First-principles data

decomposition of Si<sub>2</sub>Cl<sub>6</sub>* to SiCl<sub>2</sub>SiCl<sub>3</sub>* + Cl* on Co/Si-terminated CoSi(100) preloaded with 1.9 (Cp)/nm² (A = 1.56 nm²) was studied in RPBE//rev-vdW-DF2 (remark: the clean surface's value is doubtful; the clean surface's cell may differ in width), where its energy of the transition state less that on the clean surface, both relative to the gas equals -0.05 eV.
the reaction NH<sub>3</sub>* → NH<sub>2</sub>* + H* on Ru(10-15) precovered with 2.2 TMM per nm² (1.35 nm² cell, tmm: trimethylenemethane) was studied in rev-vdW-DF2 (remark: this method missed its lab check on clean surfaces' barriers; the layer has a lower arrangement that the search missed; counts from the reactant's rearranged layer; the top may be too high, as its layer is in a higher form than the reactant's; the search may have missed a lower arrangement of the layer), where its energy of the transition state less that on the clean surface, both relative to the gas equals 0.36 eV.
Within RPBE//rev-vdW-DF2, the decomposition of HBr* to Br* and H* on the (10-12) surface of NbSi<sub>2</sub>, Si-terminated and precovered with 6.5 Br per nm² (A = 1.53 nm²) (remark: the surface itself rearranges; the clean surface's value is doubtful) is found to have an energy of the transition state less that on the clean surface, both relative to the gas of 0.96 eV.
Within optB88-vdW//rev-vdW-DF2, the reaction H2* → 2 H* on Al/Rh-terminated RhAl(110) precovered with 13.8 H per nm² (1.01 nm² cell) (remark: the same calculation in rev-vdW-DF2 missed its lab check on clean surfaces' barriers; getting through the layer probably has a higher barrier; it binds differently on the clean surface) is found to have an energy of the transition state less that on the clean surface, both relative to the gas of 0.63 eV.
Within RPBE//rev-vdW-DF2, Si<sub>3</sub>H<sub>8</sub>* → SiH<sub>3</sub>SiH<sub>2</sub>SiH<sub>2</sub>* + H* on Ru/Si-terminated CsCl-type RuSi(110) with 12.3 O/nm² preadsorbed (A = 0.97 nm²) (remark: the layer has a lower arrangement that the search missed; the surface itself rearranges; counts from the reactant's rearranged layer; the search may have missed a lower arrangement of the layer; may include a further rebuilding of the surface; the clean surface was searched harder than the layer; it binds differently on the clean surface) is found to have an energy of the transition state less that on the clean surface, both relative to the gas of 3.03 eV.
Within optB88-vdW//rev-vdW-DF2, the reaction RuCl4* + Al* → RuCl3* + AlCl* on Al-terminated RuAl(100) precovered with 14.9 Al per nm² (1.07 nm² cell) (remark: the same calculation in rev-vdW-DF2 missed its lab check on clean surfaces' barriers; the layer is metastable; the clean surface's value is doubtful; the barrier may be too low, as DFT didn't follow the whole path; only an estimate, as no saddle converged; further bonds break past the saddle) is found to have an energy of the transition state less that on the clean surface, both relative to the gas of 0.61 eV.
Within optB88-vdW//rev-vdW-DF2, the splitting of H<sub>2</sub>* into 2 H* on Si-terminated TaSi<sub>2</sub>(10-12) with Si precoverage of 11.8 per nm² (A = 1.53 nm²) (remark: the same calculation in rev-vdW-DF2 missed its lab check on clean surfaces' barriers; the clean surface's value is doubtful; it binds differently on the clean surface) is found to have an energy of the transition state less that on the clean surface, both relative to the gas of 0.05 eV.
the reaction Si<sub>2</sub>H<sub>6</sub>* + Cl* → SiH<sub>3</sub>SiH<sub>2</sub>* + HCl* on Si-terminated NiSi<sub>2</sub>(111) precovered with 8.7 Cl per nm² (A = 1.15 nm²) was studied in r2SCAN+rVV10//rev-vdW-DF2 (remark: the same calculation in rev-vdW-DF2 missed its lab check on clean surfaces' barriers; the barrier may be too high, as the path starts above the reactants' lowest state; the surface itself rearranges; the layer rearranges into a higher form than its reference, and a lower one may exist; a lower path, on which other bonds change too, may exist), where its energy of the transition state less that on the clean surface, both relative to the gas equals 2.94 eV.
Within rev-vdW-DF2, the reaction NiCp2* → Ni(Cp)* + (Cp)* on Ni/Si-terminated NiSi(111) precovered with 2.6 H per nm² (A = 1.54 nm²) (remark: this method missed its lab check on clean surfaces' barriers; DFT didn't follow the whole path; the clean surface's value is doubtful) is found to have an energy of the transition state less that on the clean surface, both relative to the gas of 0.56 eV.
the reaction SiH2Cl2* → SiHCl2* + H* on Si-terminated MnP-type RhSi(011) (axes b < a < c) precovered with 4.4 PF3 per nm² (1.58 nm² cell) was studied in rev-vdW-DF2 (remark: this method missed its lab check on clean surfaces' barriers; it binds differently on the clean surface), where its energy of the transition state less that on the clean surface, both relative to the gas equals 0.62 eV.
Within r2SCAN+rVV10//rev-vdW-DF2, the reaction HCl* → Cl* + H* on Ni-terminated δ-Ni2Si(100) (axes b < a < c) precovered with 3.8 SiCl per nm² (A = 1.05 nm²) (remark: the same calculation in rev-vdW-DF2 missed its lab check on clean surfaces' barriers; the clean surface's value is doubtful) is found to have an energy of the transition state less that on the clean surface, both relative to the gas of -0.18 eV.
Within rev-vdW-DF2, HCOOH* → HCOO* + H* on Rh(111) already carrying 3.0 × 10¹⁴ PF<sub>3</sub>/cm² (A = 1.01 nm²) (remark: this method missed its lab check on clean surfaces' barriers; the clean surface's value is doubtful) is found to have an energy of the transition state less that on the clean surface, both relative to the gas of -0.03 eV.
the reaction Ir(acac)(CO)2* → Ir(CH3C(O)CC(CH3)O)(CO)2* + H* on Ir(111) precovered with 15.5 Zn per nm² (1.61 nm² cell, acac: acetylacetonate) was studied in r2SCAN+rVV10//rev-vdW-DF2 (remark: the same calculation in rev-vdW-DF2 missed its lab check on clean surfaces' barriers; it binds differently on the clean surface), where its energy of the transition state less that on the clean surface, both relative to the gas equals 4.12 eV.
the reaction MoHCp(CO)3* → MoH(cyclo[CCHCHCHCH])(CO)3* + H* on Mo(110) precovered with 9.1 CO per nm² (1.75 nm² cell) was studied in rev-vdW-DF2 (remark: this method missed its lab check on clean surfaces' barriers; the barrier may be too high, as the path starts above the reactants' lowest state; a lower path, on which other bonds change too, may exist; it binds differently on the clean surface), where its energy of the transition state less that on the clean surface, both relative to the gas equals 2.46 eV.
the dissociation of adsorbed SiH<sub>3</sub>CH<sub>3</sub> into adsorbed SiH<sub>2</sub>CH<sub>3</sub> and H on the O-covered, Si-terminated Mo<sub>3</sub>Si(110) surface (17.0 O nm⁻²) (A = 1.35 nm²) was studied in r2SCAN+rVV10//rev-vdW-DF2 (remark: the same calculation in rev-vdW-DF2 missed its lab check on clean surfaces' barriers; the layer has a lower arrangement that the search missed; the surface itself rearranges; counts from the reactant's rearranged layer; the top may be too high, as its layer is in a higher form than the reactant's; the search may have missed a lower arrangement of the layer; may include a further rebuilding of the surface; it binds differently on the clean surface), where its energy of the transition state less that on the clean surface, both relative to the gas equals 1.74 eV.
the reaction Co(acac)3* → Co(CH3C(O)CHC(CH2)O)(acac)2* + H* on Si-terminated CoSi2(111) precovered with 2.0 N(CH3)2 per nm² (1.49 nm² cell, acac: acetylacetonate) was studied in r2SCAN+rVV10//rev-vdW-DF2 (remark: the same calculation in rev-vdW-DF2 missed its lab check on clean surfaces' barriers; it binds differently on the clean surface), where its energy of the transition state less that on the clean surface, both relative to the gas equals 0.71 eV.
the reaction Al(CH3CH(CH2)CH3)3* → Al(CH3CH(CH2)CH3)2* + CH3CH(CH2)CH3* on Al/Sc-terminated Al3Sc(111) precovered with 6.9 Cl per nm² (2.03 nm² cell) was studied in RPBE//rev-vdW-DF2 (remark: the layer rearranges into a higher form than its reference, and a lower one may exist; it binds differently on the clean surface), where its energy of the transition state less that on the clean surface, both relative to the gas equals 1.07 eV.
Within rev-vdW-DF2, the reaction Cu(P(CH3)3)(acac)* → Cu(CH3C(O)CHC(CH2)O)(P(CH3)3)* + H* on Al-terminated θ-CuAl2(001) precovered with 5.5 C2H5 per nm² (1.83 nm² cell, acac: acetylacetonate) (remark: this method missed its lab check on clean surfaces' barriers; the surface itself rearranges; the layer rearranges into a higher form than its reference, and a lower one may exist; it binds differently on the clean surface) is found to have an energy of the transition state less that on the clean surface, both relative to the gas of 2.74 eV.
the reaction Si3H8* → SiH3SiH2* + SiH3* on Si-terminated PtSi(011) (axes b < a < c) precovered with 6.3 Cl per nm² (A = 1.58 nm²) was studied in r2SCAN+rVV10//rev-vdW-DF2 (remark: the same calculation in rev-vdW-DF2 missed its lab check on clean surfaces' barriers; the clean surface was searched harder than the layer), where its energy of the transition state less that on the clean surface, both relative to the gas equals 1.58 eV.
the reaction Si3H8* → SiH3SiHSiH3* + H* on Si-terminated IrSi(011) (axes b < a < c) precovered with 2.5 CH2CHCH2 per nm² (A = 1.57 nm²) was studied in optB88-vdW//rev-vdW-DF2 (remark: the same calculation in rev-vdW-DF2 missed its lab check on clean surfaces' barriers; the layer rearranges into a higher form than its reference, and a lower one may exist; it binds differently on the clean surface; the clean surface's value is doubtful), where its energy of the transition state less that on the clean surface, both relative to the gas equals 1.10 eV.
AlH(CH<sub>3</sub>)<sub>2</sub>* → AlH(CH<sub>3</sub>)* + CH<sub>3</sub>* on Al<sub>3</sub>Ta(110) with Al termination and a CH<sub>3</sub> precoverage of 8.6 per nm² (A = 1.4 nm²) was studied in RPBE//rev-vdW-DF2 (remark: the layer has a lower arrangement that the search missed; the surface itself rearranges; the layer rearranges into a higher form than its reference, and a lower one may exist; only an estimate, as no saddle converged; a reactant or product has no intact minimum; it binds differently on the clean surface), where its energy of the transition state less that on the clean surface, both relative to the gas equals 2.27 eV.
Within r2SCAN+rVV10//rev-vdW-DF2, the surface reaction AlH(CH<sub>3</sub>)<sub>2</sub>(ads) → Al(CH<sub>3</sub>)<sub>2</sub>(ads) + H(ads) on Al/Ir-terminated IrAl(110) initially covered with 9.8 F adatoms per nm² (A = 1.02 nm²) (remark: the same calculation in rev-vdW-DF2 missed its lab check on clean surfaces' barriers; the layer has a lower arrangement that the search missed; the saddle has no imaginary mode on a rigid slab; the surface itself rearranges; the layer rearranges into a higher form than its reference, and a lower one may exist; the search may have missed a lower arrangement of the layer; may include a further rebuilding of the surface; the clean surface was searched harder than the layer; the clean surface's value is doubtful; it binds differently on the clean surface) is found to have an energy of the transition state less that on the clean surface, both relative to the gas of -1.44 eV.
the reaction AlH3(N(CH3)3)* → AlH3* + N(CH3)3* on Al/Ni-terminated NiAl(110) precovered with 0.6 iPr-amd per nm² (1.64 nm² cell, iPr-amd: N,N'-diisopropylacetamidinate) was studied in optB88-vdW//rev-vdW-DF2 (remark: the same calculation in rev-vdW-DF2 missed its lab check on clean surfaces' barriers; only an estimate, as no saddle converged; the clean surface's cell may differ in width; the clean surface's value is doubtful), where its energy of the transition state less that on the clean surface, both relative to the gas equals -0.23 eV.
the surface reaction WF<sub>6</sub>* → WF<sub>5</sub>* + F* on silicon-terminated tetragonal WSi<sub>2</sub>(112) precovered with 3.2 N(CH<sub>3</sub>)<sub>2</sub>/nm² (A = 1.24 nm²) was studied in optB88-vdW//rev-vdW-DF2 (remark: the same calculation in rev-vdW-DF2 missed its lab check on clean surfaces' barriers; the clean surface's value is doubtful; it binds differently on the clean surface), where its energy of the transition state less that on the clean surface, both relative to the gas equals 0.04 eV.
the elementary step *SiH<sub>2</sub>I<sub>2</sub> → *SiH<sub>2</sub>I + *I on Si-terminated C54-TiSi<sub>2</sub>(111) in the presence of 1.7 preadsorbed C<sub>6</sub>H<sub>6</sub> per nm² (A = 1.82 nm²) was studied in r2SCAN+rVV10//rev-vdW-DF2 (remark: the same calculation in rev-vdW-DF2 missed its lab check on clean surfaces' barriers; the saddle has no imaginary mode on a rigid slab; the clean surface was searched harder than the layer; the clean surface's value is doubtful; the clean surface's cell may differ in width), where its energy of the transition state less that on the clean surface, both relative to the gas equals -1.06 eV.
Within optB88-vdW//rev-vdW-DF2, the reaction SiHCl3* → SiHCl2* + Cl* on Si-terminated tetragonal MoSi2(112) precovered with 8.1 Cl per nm² (1.24 nm² cell) (remark: the same calculation in rev-vdW-DF2 missed its lab check on clean surfaces' barriers; the layer has a lower arrangement that the search missed; the surface itself rearranges; the layer rearranges into a higher form than its reference, and a lower one may exist; may include a further rebuilding of the surface; it binds differently on the clean surface) is found to have an energy of the transition state less that on the clean surface, both relative to the gas of 2.08 eV.
Within r2SCAN+rVV10//rev-vdW-DF2, Co(CO)<sub>3</sub>(NO)* → Co(CO)<sub>3</sub>* + NO* on the (110) face of CoAl, Al/Co-terminated, with 4.4 CO nm⁻² preadsorbed (A = 0.91 nm²) (remark: the same calculation in rev-vdW-DF2 missed its lab check on clean surfaces' barriers; the saddle has no imaginary mode on a rigid slab; the slab's lower magnetic state isn't used; the clean surface's value is doubtful) is found to have an energy of the transition state less that on the clean surface, both relative to the gas of 0.26 eV.